1. amorphous Ga-Zn oxide (Ga:Zn = 5:1), O atom (bonded to 2 Ga and 1 Zn; 3.91 Å from the defect) at an O vacancy holding two H (charge 0; as two H on metals; the missing O was bonded to 3 Ga; nearest metals Ga at 1.7 Å, Ga at 1.9 Å, Ga at 2.3 Å, Ga at 3.3 Å and Ga at 3.4 Å): r2SCAN (remark: not checked against measurements; a learned potential made the glass; with the core hole its sign may differ) initial-state O 1s binding-energy shift (relative to its element's mean in the defect-free film) -0.04 eV, initial-state O 1s binding-energy shift (relative to the same atom without the defect) 0.02 eV
2. amorphous In-Ga-Zn oxide (In:Ga:Zn = 2:1:2), O atom (bonded to 2 Ga and 2 Zn; 3.10 Å from the defect) at an O vacancy (charge 0; the missing O was bonded to 2 In and 1 Zn; nearest metals In at 1.7 Å, In at 1.9 Å, Zn at 2.0 Å, Zn at 2.9 Å and Ga at 3.6 Å): r2SCAN (remark: not checked against measurements; a learned potential made the glass; with the core hole its sign may differ) initial-state O 1s binding-energy shift (relative to its element's mean in the defect-free film) 0.54 eV, initial-state O 1s binding-energy shift (relative to the same atom without the defect) 0.07 eV
3. amorphous 3:2:1 indium-gallium-zinc oxide, O atom (bonded to 3 In and 1 Ga; 3.07 Å from the defect) at interstitial H (charge +1; as a hydroxyl; nearest metals Zn at 2.4 Å, Ga at 2.5 Å, Zn at 2.5 Å, In at 2.9 Å and In at 3.1 Å): r2SCAN (remark: not checked against measurements; a learned potential made the glass; without the cell's charged background, about 0.2 eV higher per unit of positive charge; with the core hole its sign may differ) initial-state O 1s binding-energy shift (relative to its element's mean in the defect-free film) 0.50 eV, initial-state O 1s binding-energy shift (relative to the same atom without the defect) 0.13 eV
4. amorphous 3:1:1 indium-gallium-zinc oxide, O atom (bonded to 3 In and 1 Zn; 3.87 Å from the defect) at interstitial H (charge +1; as a hydroxyl; nearest metals In at 2.6 Å, In at 2.6 Å, In at 2.6 Å, Ga at 2.7 Å and In at 2.8 Å): r2SCAN (remark: not checked against measurements; a learned potential made the glass; includes a lasting rearrangement of the glass; without the cell's charged background, about 0.2 eV higher per unit of positive charge; with the core hole its sign may differ) initial-state O 1s binding-energy shift (relative to its element's mean in the defect-free film) 0.40 eV, initial-state O 1s binding-energy shift (relative to the same atom without the defect) 0.31 eV
5. amorphous 1:4:1 indium-gallium-zinc oxide, O atom (bonded to 1 In, 2 Ga and 1 Zn; 2.53 Å from the defect) at an O vacancy holding one H (charge -1; as H on metal; the missing O was bonded to 1 In and 2 Ga; nearest metals In at 1.7 Å, Ga at 1.9 Å, Ga at 1.9 Å, Ga at 3.2 Å and Ga at 3.6 Å): r2SCAN (remark: not checked against measurements; a learned potential made the glass; metals trap two of the electrons, and in HSE06 such forms are almost never as stable as charge +1; without the cell's charged background, about 0.2 eV higher per unit of positive charge; with the core hole its sign may differ) initial-state O 1s binding-energy shift (relative to its element's mean in the defect-free film) 0.02 eV, initial-state O 1s binding-energy shift (relative to the same atom without the defect) -0.32 eV
6. amorphous 5:1:3 indium-gallium-zinc oxide, O atom (bonded to 2 In, 1 Ga and 1 Zn; 2.95 Å from the defect) at an O vacancy holding two H (charge +2; as one H on metal and a hydroxyl; the missing O was bonded to 2 In, 1 Ga and 1 Zn; nearest metals In at 2.2 Å, Zn at 2.2 Å, In at 2.3 Å, Ga at 2.3 Å and In at 3.4 Å): r2SCAN (remark: not checked against measurements; a learned potential made the glass; without the cell's charged background, about 0.2 eV higher per unit of positive charge; with the core hole its sign may differ) initial-state O 1s binding-energy shift (relative to its element's mean in the defect-free film) 0.39 eV, initial-state O 1s binding-energy shift (relative to the same atom without the defect) 0.34 eV
7. amorphous Ga-Zn oxide (Ga:Zn = 1:5), O atom (bonded to 1 Ga and 3 Zn; 3.00 Å from the defect) at an O vacancy (charge 0; the missing O was bonded to 2 Ga and 1 Zn; nearest metals Ga at 1.3 Å, Ga at 1.5 Å, Zn at 2.6 Å, Zn at 3.1 Å and Zn at 3.1 Å): r2SCAN (remark: not checked against measurements; a learned potential made the glass; with the core hole its sign may differ) initial-state O 1s binding-energy shift (relative to its element's mean in the defect-free film) 0.32 eV, initial-state O 1s binding-energy shift (relative to the same atom without the defect) -0.16 eV
8. amorphous gallium zinc oxide with an atomic Ga:Zn ratio of 1:1, O atom (bonded to 2 Ga and 1 Zn; 4.00 Å from the defect) at interstitial H (charge -1; as a hydroxyl; nearest metals Zn at 2.4 Å, Ga at 2.4 Å, Zn at 2.4 Å, Zn at 2.6 Å and Ga at 3.2 Å): r2SCAN (remark: not checked against measurements; a learned potential made the glass; metals trap two of the electrons; includes a lasting rearrangement of the glass; without the cell's charged background, about 0.2 eV higher per unit of positive charge; with the core hole its sign may differ) initial-state O 1s binding-energy shift (relative to its element's mean in the defect-free film) -0.54 eV, initial-state O 1s binding-energy shift (relative to the same atom without the defect) -0.65 eV
9. amorphous indium gallium oxide with an atomic In:Ga ratio of 1:5, O atom (bonded to 1 In and 2 Ga; 3.94 Å from the defect) at an O vacancy holding two H (charge +2; as one H on metal and a hydroxyl; the missing O was bonded to 3 Ga; nearest metals Ga at 1.9 Å, Ga at 2.2 Å, Ga at 2.3 Å, In at 3.5 Å and Ga at 3.7 Å): r2SCAN (remark: not checked against measurements; a learned potential made the glass; without the cell's charged background, about 0.2 eV higher per unit of positive charge; with the core hole its sign may differ) initial-state O 1s binding-energy shift (relative to its element's mean in the defect-free film) -0.18 eV, initial-state O 1s binding-energy shift (relative to the same atom without the defect) 0.03 eV
10. amorphous In-Ga oxide (In:Ga = 1:2), O atom (bonded to 1 In and 2 Ga; 3.35 Å from the defect) at interstitial H (charge -1; as H on metal; nearest metals Ga at 1.6 Å, Ga at 2.0 Å, Ga at 2.9 Å, Ga at 3.0 Å and In at 3.1 Å): r2SCAN (remark: not checked against measurements; a learned potential made the glass; usually not the lowest form at this charge; without the cell's charged background, about 0.2 eV higher per unit of positive charge; with the core hole its sign may differ) initial-state O 1s binding-energy shift (relative to its element's mean in the defect-free film) 0.02 eV, initial-state O 1s binding-energy shift (relative to the same atom without the defect) -0.18 eV
11. amorphous gallium zinc oxide with an atomic Ga:Zn ratio of 1:2, O atom (bonded to 1 Ga and 3 Zn; 2.87 Å from the defect) at an O vacancy holding one H (charge +1; as H on metal; the missing O was bonded to 1 Ga and 3 Zn; nearest metals Ga at 1.8 Å, Zn at 2.0 Å, Zn at 2.3 Å, Zn at 3.1 Å and Ga at 3.4 Å): r2SCAN (remark: not checked against measurements; a learned potential made the glass; includes a lasting rearrangement of the glass; without the cell's charged background, about 0.2 eV higher per unit of positive charge; with the core hole its sign may differ) initial-state O 1s binding-energy shift (relative to its element's mean in the defect-free film) 0.84 eV, initial-state O 1s binding-energy shift (relative to the same atom without the defect) 0.10 eV
12. amorphous In-Ga oxide (In:Ga = 1:1), O atom (bonded to 3 In and 1 Ga; 3.21 Å from the defect) at an O vacancy holding one H (charge +1; as H on metal; the missing O was bonded to 2 In and 2 Ga; nearest metals Ga at 1.6 Å, In at 2.2 Å, In at 2.3 Å, Ga at 2.6 Å and Ga at 3.6 Å): r2SCAN (remark: not checked against measurements; a learned potential made the glass; without the cell's charged background, about 0.2 eV higher per unit of positive charge; with the core hole its sign may differ) initial-state O 1s binding-energy shift (relative to its element's mean in the defect-free film) 0.36 eV, initial-state O 1s binding-energy shift (relative to the same atom without the defect) 0.04 eV
13. amorphous indium zinc oxide with an atomic In:Zn ratio of 5:1, O atom (bonded to 2 In and 1 Zn; to 3 In and 1 Zn without the defect; 3.52 Å from the defect) at interstitial H (charge +1; as a hydroxyl; nearest metals Zn at 2.4 Å, In at 2.6 Å, In at 2.7 Å, In at 3.0 Å and In at 3.1 Å): r2SCAN (remark: not checked against measurements; a learned potential made the glass; without the cell's charged background, about 0.2 eV higher per unit of positive charge; with the core hole its sign may differ) initial-state O 1s binding-energy shift (relative to its element's mean in the defect-free film) -0.10 eV, initial-state O 1s binding-energy shift (relative to the same atom without the defect) 0.06 eV
14. amorphous In-Ga-Zn oxide (In:Ga:Zn = 10:1:1), O atom (bonded to 2 In, 1 Ga and 1 Zn; 3.03 Å from the defect) at an O vacancy (charge 0; the missing O was bonded to 3 In and 1 Ga; nearest metals Ga at 1.7 Å, In at 1.9 Å, In at 2.4 Å, In at 2.9 Å and In at 3.5 Å): r2SCAN (remark: not checked against measurements; a learned potential made the glass; with the core hole its sign may differ) initial-state O 1s binding-energy shift (relative to its element's mean in the defect-free film) 0.56 eV, initial-state O 1s binding-energy shift (relative to the same atom without the defect) -0.11 eV
15. amorphous In-Ga-Zn oxide (In:Ga:Zn = 1:1:2), O atom (bonded to 2 In and 2 Zn; 2.97 Å from the defect) at an O vacancy holding one H (charge -1; as H on metal; the missing O was bonded to 1 In, 1 Ga and 2 Zn; nearest metals In at 1.7 Å, Zn at 2.1 Å, Zn at 2.2 Å, Ga at 2.6 Å and Ga at 3.5 Å): r2SCAN (remark: not checked against measurements; a learned potential made the glass; metals trap two of the electrons, and in HSE06 such forms are almost never as stable as charge +1; without the cell's charged background, about 0.2 eV higher per unit of positive charge; with the core hole its sign may differ) initial-state O 1s binding-energy shift (relative to its element's mean in the defect-free film) 0.48 eV, initial-state O 1s binding-energy shift (relative to the same atom without the defect) -0.02 eV
16. amorphous In-Zn oxide (In:Zn = 1:2), O atom (bonded to 2 In and 1 Zn; 1.65 Å from the defect) at interstitial H (charge +1; as a hydroxyl; nearest metals Zn at 2.2 Å, Zn at 2.5 Å, In at 2.6 Å, In at 2.6 Å and In at 2.8 Å): r2SCAN (remark: not checked against measurements; a learned potential made the glass; without the cell's charged background, about 0.2 eV higher per unit of positive charge; with the core hole its sign may differ) initial-state O 1s binding-energy shift (relative to its element's mean in the defect-free film) -0.38 eV, initial-state O 1s binding-energy shift (relative to the same atom without the defect) 0.33 eV
17. amorphous gallium zinc oxide with an atomic Ga:Zn ratio of 2:1, O atom (bonded to 2 Ga and 1 Zn; 3.23 Å from the defect) at an O vacancy with one H 2.2 Å away (charge -1; as H on metal; the missing O was bonded to 2 Ga and 1 Zn; the metals nearest to the vacant site are Ga at 1.2 Å, Zn at 1.9 Å, Ga at 2.4 Å, Ga at 2.7 Å and Zn at 3.1 Å): r2SCAN (remark: not checked against measurements; a learned potential made the glass; metals trap two of the electrons; without the cell's charged background, about 0.2 eV higher per unit of positive charge; with the core hole its sign may differ) initial-state O 1s binding-energy shift (relative to its element's mean in the defect-free film) 0.01 eV, initial-state O 1s binding-energy shift (relative to the same atom without the defect) -0.07 eV
18. amorphous In2O3, O atom (bonded to 4 In; 3.32 Å from the defect) at interstitial H (charge +1; as a hydroxyl; nearest metals In at 2.6 Å, In at 2.6 Å, In at 2.6 Å, In at 2.7 Å and In at 2.8 Å): r2SCAN (remark: not checked against measurements; a learned potential made the glass; without the cell's charged background, about 0.2 eV higher per unit of positive charge; with the core hole its sign may differ) initial-state O 1s binding-energy shift (relative to its element's mean in the defect-free film) 0.44 eV, initial-state O 1s binding-energy shift (relative to the same atom without the defect) 0.33 eV
19. amorphous In-Ga-Zn oxide (In:Ga:Zn = 5:1:6), O atom (bonded to 2 In and 1 Zn; to 3 In and 1 Zn without the defect; 3.24 Å from the defect) at an O vacancy (charge 0; the missing O was bonded to 3 In; nearest metals In at 1.5 Å, In at 2.2 Å, In at 2.6 Å, In at 3.5 Å and Zn at 3.5 Å): r2SCAN (remark: not checked against measurements; a learned potential made the glass; includes a lasting rearrangement of the glass; with the core hole its sign may differ) initial-state O 1s binding-energy shift (relative to its element's mean in the defect-free film) -0.06 eV, initial-state O 1s binding-energy shift (relative to the same atom without the defect) -0.15 eV
20. amorphous Ga2O3, O atom (bonded to 3 Ga; 3.89 Å from the defect) at interstitial H (charge +1; as a hydroxyl; nearest metals Ga at 2.4 Å, Ga at 2.5 Å, Ga at 2.5 Å, Ga at 2.6 Å and Ga at 3.0 Å): r2SCAN (remark: not checked against measurements; a learned potential made the glass; without the cell's charged background, about 0.2 eV higher per unit of positive charge; with the core hole its sign may differ) initial-state O 1s binding-energy shift (relative to its element's mean in the defect-free film) 0.20 eV, initial-state O 1s binding-energy shift (relative to the same atom without the defect) 0.08 eV
21. amorphous indium zinc oxide with an atomic In:Zn ratio of 1:5, O atom (bonded to 1 In and 3 Zn; 2.59 Å from the defect) at interstitial H (charge -1; as H on metal; nearest metals Zn at 1.7 Å, In at 1.9 Å, In at 2.8 Å, Zn at 2.8 Å and Zn at 2.9 Å): r2SCAN (remark: not checked against measurements; a learned potential made the glass; usually not the lowest form at this charge; without the cell's charged background, about 0.2 eV higher per unit of positive charge; with the core hole its sign may differ) initial-state O 1s binding-energy shift (relative to its element's mean in the defect-free film) -0.64 eV, initial-state O 1s binding-energy shift (relative to the same atom without the defect) 0.01 eV
22. amorphous indium gallium oxide with an atomic In:Ga ratio of 2:1, O atom (bonded to 4 In; 3.34 Å from the defect) at interstitial H (charge +1; as a hydroxyl; nearest metals In at 2.5 Å, Ga at 2.6 Å, In at 2.6 Å, Ga at 2.8 Å and In at 2.8 Å): r2SCAN (remark: not checked against measurements; a learned potential made the glass; without the cell's charged background, about 0.2 eV higher per unit of positive charge; with the core hole its sign may differ) initial-state O 1s binding-energy shift (relative to its element's mean in the defect-free film) -0.17 eV, initial-state O 1s binding-energy shift (relative to the same atom without the defect) 0.10 eV
23. amorphous In-Ga-Zn oxide (In:Ga:Zn = 1:1:4), O atom (bonded to 1 Ga and 3 Zn; 3.67 Å from the defect) at interstitial H (charge -1; as a hydroxyl; nearest metals Zn at 2.3 Å, Zn at 2.5 Å, Zn at 2.5 Å, Zn at 2.6 Å and Zn at 2.9 Å): r2SCAN (remark: not checked against measurements; a learned potential made the glass; metals trap two of the electrons, and in HSE06 such forms are almost never as stable as charge +1; includes a lasting rearrangement of the glass; without the cell's charged background, about 0.2 eV higher per unit of positive charge; with the core hole its sign may differ) initial-state O 1s binding-energy shift (relative to its element's mean in the defect-free film) 0.60 eV, initial-state O 1s binding-energy shift (relative to the same atom without the defect) 0.11 eV
24. amorphous In-Ga-Zn oxide (In:Ga:Zn = 4:1:1), O atom (bonded to 2 In and 1 Zn; 1.97 Å from the defect) at interstitial H (charge +1; as a hydroxyl; nearest metals Zn at 2.5 Å, In at 2.6 Å, In at 2.6 Å, In at 3.3 Å and Zn at 3.4 Å): r2SCAN (remark: not checked against measurements; a learned potential made the glass; without the cell's charged background, about 0.2 eV higher per unit of positive charge; with the core hole its sign may differ) initial-state O 1s binding-energy shift (relative to its element's mean in the defect-free film) 0.06 eV, initial-state O 1s binding-energy shift (relative to the same atom without the defect) 0.08 eV